crystal, symmetry, case, theory, remark, result
amorphous InGaZnO4, -, "Zn atom (bonded to 4 O; 3.37 Å from the defect) at interstitial H (charge -1; as a hydroxyl; nearest metals In at 2.6 Å, Zn at 2.6 Å, Ga at 2.7 Å, In at 2.7 Å and In at 2.7 Å)", r2SCAN meta-GGA, "not checked against measurements; a learned potential made the glass; metals trap two of the electrons, and in HSE06 such forms are almost never as stable as charge +1; without the cell's charged background, about 0.2 eV higher per unit of positive charge; with the core hole its sign may differ", initial-state zinc 1s core-electron binding energy minus its mean value in the film without defects 0.40 eV; initial-state ΔBE(Zn 1s) vs. the same atom without the defect -0.09 eV
the reaction MoCl4* → MoCl3* + Cl* on Si-terminated hexagonal MoSi2(10-11), -, -, optB88-vdW//rev-vdW-DF2, "the same calculation in rev-vdW-DF2 missed its lab check; the surface itself rearranges; the barrier may be too low, as DFT didn't follow the whole path", forward activation barrier from the adsorbed reactant 0.01 eV; apparent activation energy relative to the gas-phase reactant -2.42 eV
amorphous SiBCN network in which 8% of the atoms are hydrogen (simulation cell Si28B24N54C8H10), -, "reaction Si-N + HF → Si-F + H-N of one molecule with one Si-N bond, at one 1.83 Å bond picked for a low product, with the attacked Si bonded to 3 N and 1 C, and the leaving N to 1 B and 2 Si at angles of 97° and 127° to the bond", r2SCAN+rVV10, this method missed its lab check on reaction energies; the glass is a bond-switching model; this glass's gap and easiest reactions may be those of defects, overall reaction energy from the free gas molecule and guest-free glass to the product (negative if downhill) -3.05 eV
clean Si(001) 2×1, -, "reaction SiHCl3(g) → SiCl3* + H* (dissociative adsorption) at neighbouring atoms of two dimers in one row (bare Si and bare Si), 2.36 nm² cell", transition-state theory on r2SCAN+rVV10, this method missed its lab check on barriers; the path was followed in a higher electronic state, "log10 of the reaction rate per free site in s⁻¹ from the gas at 1 Torr and 400 °C 2.0; log10 of the reaction rate per free site in s⁻¹ from the gas at 1 Torr and 600 °C 1.9; log10 of the reaction rate per free site in s⁻¹ from the gas at 1 Torr and 800 °C 1.9; log10 of the reaction rate per free site in s⁻¹ from the gas at 1 Torr and 1000 °C 2.0; lg(k/s⁻¹), adsorbed state → TS, at 400 °C 10.5; lg(k/s⁻¹), adsorbed state → TS, at 600 °C 10.9"
extra rhodium atom in organosilicate glass (SiCOH) in which every Si bears one methyl group, -, "charge +1, Fermi level at mid-gap, mean over cells' lowest sites", r2SCAN meta-GGA, not checked against measurements; the glass is a bond-switching model, E_sol vs. bulk Rh 4.00 eV; solution energy relative to a free Rh atom -1.40 eV
silyl-transfer reaction Co(CH2CHCH2)(CO)3 + SiH4 → Co(SiH3)(CO)3 + CH3CHCH2 in the gas phase, -, -, transition-state theory with Eckart tunneling on r2SCAN-D4//ωB97X-D3(BJ), "not checked against measurements; part of the path wasn't followed, so the barrier may be higher", "log10 k at 100 °C (high-pressure limit, k in cm³ molecule⁻¹ s⁻¹) -26.0; log10 k at 200 °C (high-pressure limit, k in cm³ molecule⁻¹ s⁻¹) -23.2; log10 k at 300 °C (high-pressure limit, k in cm³ molecule⁻¹ s⁻¹) -21.4; log10 k at 400 °C (high-pressure limit, k in cm³ molecule⁻¹ s⁻¹) -20.1"
monoclinic ZrO2, P21/c, "interstitial C, charge -1, spin 1/2, about C1 symmetry, nucleus: C with 1 O at 1.40 Å and 3 Zr at 2.19 to 2.47 Å, part of the defect and with the most spin", r2SCAN on HSE06 geometries, this charge is never the stable one, Voronoi spin population of the atom 0.559 electrons
the gas-phase ion-pair formation e⁻ + MeSO3H → SO2(OH)⁻ + CH3⁺ + e⁻, -, parent molecule: methanesulfonic acid, B2GP-PLYP-D3(BJ)//ωB97X-D3(BJ), not checked against measurements, 0 K thermochemical limit for the reaction 9.76 eV
dissociative electron attachment to gas-phase GeCl2(OH)2 producing GeCl2(OH)⁻ and OH, -, -, r2SCAN-D4//ωB97X-D3(BJ), not checked against measurements, 0 K thermochemical limit for the reaction 0.67 eV
gas-phase ligand exchange between CuCl and SiH2Cl2 to form CuH and SiHCl3, -, -, r2SCAN-D4//ωB97X-D3(BJ), not checked against measurements; the saddle lies below the separated products, activation enthalpy ΔH‡ at 298 K for the singlet pathway from isolated reactants -30.2 kJ/mol
H adatom layer on Ti5Si3(0001) terminated by both Si and Ti atoms, -, 1.44 nm² cell, optB88-vdW//rev-vdW-DF2, not checked against measurements; the program warned about an electronic state, "average formation energy per adsorbed species at 0.7 per square nanometre, relative to H2 in the gas phase -1.32 eV"
the reaction RhCl3* → RhCl2* + Cl* on Rh(111), -, -, harmonic transition-state theory on r2SCAN+rVV10//rev-vdW-DF2, the same calculation in rev-vdW-DF2 missed its lab check on barriers; it probably has a faster way to split; the saddle is mainly another motion than the bond's breaking; the slab's lower magnetic state isn't used, "log10 k_fwd (s⁻¹) at 200 °C 8.5; log10 k_fwd (s⁻¹) at 300 °C 9.1; log10 k_fwd (s⁻¹) at 400 °C 9.4; log10 of the backward rate constant in site⁻¹ s⁻¹ at 300 °C and unit coverages 6.1; log10 γ at 300 °C, γ = reaction probability per gas-surface collision 0.0"
carbon dangling bond back-bonded to three silicon atoms near the interface of SiO2 with the (11-20) face of 4H-SiC, -, 0.9 Å into the 4H-SiC from interface 1, HSE06 hybrid DFT, one site in one model; this method failed its lab check, 0/-1 CTL referenced to the 4H-SiC VBM 1.88 eV
amorphous In-Ga-Zn oxide (In:Ga:Zn = 4:2:3), -, "Ga atom (bonded to 4 O; 3.65 Å from the defect) at an O vacancy (charge 0; the missing O was bonded to 3 In; nearest metals In at 1.5 Å, In at 2.1 Å, In at 2.5 Å, Zn at 2.8 Å and Zn at 3.3 Å)", LAK on r2SCAN geometries, such values missed their lab check; a learned potential made the glass, ⁷¹Ga QCC (C_Q) 16.4 MHz
amorphous oxide with a metal composition of In:Ga:Zn = 1:3:2, -, O atom (of those within 4 Å) whose 1s level changes most at an O vacancy (charge 0), r2SCAN with a full core hole, such values missed their lab check; a learned potential made the glass, "shift in the centre of gravity of the O K-edge absorption with respect to the same atom in the absence of the defect, mean across the 3 sites with 1 In and 2 Ga bonded neighbours -0.23 eV; shift of the centroid of the O K-edge absorption (relative to the same atom without the defect, mean over the 3 sites where it's bonded to 1 In, 2 Ga and 1 Zn) -0.06 eV"
"initially bare Ir(111), after adsorbing 5.2 I per nm²", -, 0.76 nm² cell, RPBE//r2SCAN+rVV10, r2SCAN+rVV10 missed its lab check on level shifts, "φ 3.81 eV; modification-induced work function change, ΔΦ -1.55 eV"